Calculated properties

[GGA-PBEsol] Hg₃S₂Se (No. 44), at the lattice parameters of Cd₃S₂Se: average nearest-neighbor distance ⟨dNN⟩ = 2.539 angstrom, mean distance between the mercury site and the 4 closest atoms = 2.559 angstrom
[GGA-PBEsol] Pb₃Si₅ (No. 25), at the lattice parameters of Sn₃Si₅: average nearest-neighbor distance ⟨dNN⟩ = 2.446 angstrom, mean distance between the lead site and the 4 closest atoms = 2.679 angstrom
[GGA-PBEsol] ScBCO, 2D sheet, at the lattice parameters of InBCO: average nearest-neighbor distance ⟨dNN⟩ = 1.820 angstrom, z_max − z_min of the atomic positions = 3.063 angstrom, mean distance between the scandium site and the 4 closest atoms = 1.987 angstrom
[PBE+D3(BJ)] W₃MoSe₆Te₂ (No. 156), +1.5% equibiaxial strain in (0001), other strain components zero: average nearest-neighbor distance ⟨dNN⟩ = 2.579 angstrom, shortest W nearest-neighbour distance = 2.549 angstrom, longest W bond length in the first coordination shell = 2.716 angstrom
[PBE+D3(BJ)] trigonal elemental selenium, +3.6% equibiaxial strain in (11-20), other strain components zero: average nearest-neighbor distance ⟨dNN⟩ = 2.447 angstrom, shortest Se nearest-neighbour distance = 2.443 angstrom, longest Se bond length in the first coordination shell = 2.453 angstrom
[GGA-PBEsol] MnCo₂ (No. 164), under uniaxial strain of +2% in the [1-100] direction, other dimensions fixed: average nearest-neighbor distance ⟨dNN⟩ = 2.414 angstrom, shortest Co nearest-neighbour distance = 2.414 angstrom, longest Co bond length in the first coordination shell = 2.498 angstrom
[GGA-PBE] rhombohedral bismuth iron oxide, +3% equibiaxial strain in (0001), other strain components zero: average nearest-neighbor distance ⟨dNN⟩ = 2.030 angstrom, shortest Bi nearest-neighbour distance = 2.275 angstrom, longest Bi bond length in the first coordination shell = 2.611 angstrom
[rev-vdW-DF2] PtPdSe₄ (No. 14), under uniaxial strain of +3% in the [010] direction, other dimensions fixed: average nearest-neighbor distance ⟨dNN⟩ = 2.450 angstrom, shortest Se nearest-neighbour distance = 2.442 angstrom, longest Se bond length in the first coordination shell = 2.479 angstrom
[GGA-PBE] Ti₂Al₃C₄ (No. 194), at the lattice parameters of Zr₂Al₃C₄: average nearest-neighbor distance ⟨dNN⟩ = 2.110 angstrom, mean distance between the titanium site and the 6 closest atoms = 2.360 angstrom
[PBE+D3(BJ)] Hf2VSnSe8 (P-3m1), +1.5% shear strain between [11-20] and [1-100]: average nearest-neighbor distance ⟨dNN⟩ = 2.633 angstrom, shortest Hf nearest-neighbour distance = 2.654 angstrom, longest Hf bond length in the first coordination shell = 2.667 angstrom
[r²SCAN] m-hafnium(IV) oxide, +2.4% equibiaxial strain in (001), other strain components zero: average nearest-neighbor distance ⟨dNN⟩ = 2.098 angstrom, shortest Hf nearest-neighbour distance = 2.066 angstrom, longest Hf bond length in the first coordination shell = 2.305 angstrom
[r²SCAN+D3(BJ)] ordered MoS₀.₅Se₁.₅ (No. 10), +1.5% [010]/[001] shear strain: average nearest-neighbor distance ⟨dNN⟩ = 2.462 angstrom, shortest Se nearest-neighbour distance = 2.518 angstrom, longest Se bond length in the first coordination shell = 2.534 angstrom
[PBE+D3(BJ)] MoTaS2Se2 (P-6m2), on the lattice of MoReS2Se2: average nearest-neighbor distance ⟨dNN⟩ = 2.487 angstrom, mean distance between the tantalum site and the 6 closest atoms = 2.455 angstrom
[GGA-PBE] SrMg2Bi2 (P-3m1), on the lattice of BaMg2Bi2: average nearest-neighbor distance ⟨dNN⟩ = 3.115 angstrom, mean distance between the strontium site and the 6 closest atoms = 3.552 angstrom
[GGA-PBEsol] ordered PbS₀.₅Se₀.₅, 2D sheet: average nearest-neighbor distance ⟨dNN⟩ = 2.727 angstrom, z_max − z_min of the atomic positions = 2.780 angstrom, length of lattice vector a = 4.254 angstrom, lattice parameter b = 4.257 angstrom, mean distance between the lead site and the 3 closest atoms = 2.897 angstrom
[PBE+D3(BJ)] silicon(IV) selenide (SiSe₂) (No. 72), at the lattice parameters of SiS₂: average nearest-neighbor distance ⟨dNN⟩ = 2.279 angstrom, mean distance between the selenium site and the 2 closest atoms = 2.279 angstrom
[r²SCAN] LaTaN₂O (No. 69), under uniaxial strain of +2% in the [010] direction, other dimensions fixed: average nearest-neighbor distance ⟨dNN⟩ = 2.157 angstrom, shortest Ta nearest-neighbour distance = 2.038 angstrom, longest Ta bond length in the first coordination shell = 2.098 angstrom
[GGA-PBEsol] MnNiSSe, sheet: average nearest-neighbor distance ⟨dNN⟩ = 2.199 angstrom, z_max − z_min of the atomic positions = 2.665 angstrom, length of lattice vector a = 3.575 angstrom, lattice parameter b = 3.611 angstrom, mean distance between the nickel site and the 8 closest atoms = 2.390 angstrom
[rev-vdW-DF2] WMoS₃Se (No. 160), +3% equibiaxial strain in (0001), other strain components zero: average nearest-neighbor distance ⟨dNN⟩ = 2.460 angstrom, shortest Mo nearest-neighbour distance = 2.443 angstrom, longest Mo bond length in the first coordination shell = 2.443 angstrom
[GGA-PBEsol] gallium mononitride (GaN), 2D sheet: average nearest-neighbor distance ⟨dNN⟩ = 1.838 angstrom, z_max − z_min of the atomic positions = 0.000 angstrom, length of lattice vector a = 3.184 angstrom, mean distance between the gallium site and the 3 closest atoms = 1.838 angstrom
[GGA-PBEsol] MnRhNiSn (No. 216), +3% equibiaxial strain in (111), other strain components zero: average nearest-neighbor distance ⟨dNN⟩ = 2.633 angstrom, shortest Ni nearest-neighbour distance = 2.618 angstrom, longest Ni bond length in the first coordination shell = 2.727 angstrom
[GGA-PBEsol] ordered GeS₀.₅Se₀.₅, 2D sheet, in-plane uniaxial ε = +2%, ⊥ shortest lattice translation, other dimensions kept constant: average nearest-neighbor distance ⟨dNN⟩ = 2.439 angstrom, z_max − z_min of the atomic positions = 2.478 angstrom, shortest S nearest-neighbour distance = 2.366 angstrom, longest S bond length in the first coordination shell = 2.524 angstrom
[LDA] TiNbN₂ (No. 10), +1.6% equibiaxial strain in (001), other strain components zero: average nearest-neighbor distance ⟨dNN⟩ = 2.129 angstrom, shortest Ti nearest-neighbour distance = 2.095 angstrom, longest Ti bond length in the first coordination shell = 2.178 angstrom
[GGA-PBEsol] WZr4C5 (R-3m), on the lattice of WTi4C5: average nearest-neighbor distance ⟨dNN⟩ = 2.141 angstrom, mean distance between the zirconium site and the 6 closest atoms = 2.169 angstrom
[GGA-PBEsol] InGaPAs (No. 156), under uniaxial strain of -3% in the [0001] direction, other dimensions fixed: average nearest-neighbor distance ⟨dNN⟩ = 2.424 angstrom, shortest In nearest-neighbour distance = 2.494 angstrom, longest In bond length in the first coordination shell = 2.587 angstrom
[LDA] ordered Al₀.₅In₁.₅O₃ (No. 146), at the lattice parameters of ScIn₃O₆: average nearest-neighbor distance ⟨dNN⟩ = 2.034 angstrom, mean distance between the aluminum site and the 6 closest atoms = 1.988 angstrom
[GGA-PBE] WMo5N6 (P-3m1), +4.5% shear strain between [0001] and [11-20]: average nearest-neighbor distance ⟨dNN⟩ = 2.137 angstrom, shortest W nearest-neighbour distance = 2.140 angstrom, longest W bond length in the first coordination shell = 2.221 angstrom
[GGA-PBEsol] ordered CdSe₀.₅Te₀.₅ (No. 166), under uniaxial strain of +2.4% in the [0001] direction, other dimensions fixed: average nearest-neighbor distance ⟨dNN⟩ = 2.901 angstrom, shortest Cd nearest-neighbour distance = 2.864 angstrom, longest Cd bond length in the first coordination shell = 3.013 angstrom
[LDA] InGa₂AlAs₄ (No. 8), under uniaxial strain of +1.5% in the [001] direction, other dimensions fixed: average nearest-neighbor distance ⟨dNN⟩ = 2.458 angstrom, shortest As nearest-neighbour distance = 2.426 angstrom, longest As bond length in the first coordination shell = 2.610 angstrom
[GGA-PBEsol] TlNaBa₂I₆ (No. 123), at the lattice parameters of TlNaPb₂I₆: average nearest-neighbor distance ⟨dNN⟩ = 3.342 angstrom, mean distance between the barium site and the 6 closest atoms = 3.147 angstrom
[GGA-PBEsol] vanadium(IV) selenide (VSe₂), 2D sheet, isotropic in-plane strain of +2.4% (remark: not the ground state): average nearest-neighbor distance ⟨dNN⟩ = 2.474 angstrom, z_max − z_min of the atomic positions = 3.099 angstrom, shortest V nearest-neighbour distance = 2.474 angstrom, longest V bond length in the first coordination shell = 2.474 angstrom
[GGA-PBE] CdPtAs2 (R3m), on the lattice of MgPtAs2: average nearest-neighbor distance ⟨dNN⟩ = 2.453 angstrom, mean distance between the cadmium site and the 4 closest atoms = 2.638 angstrom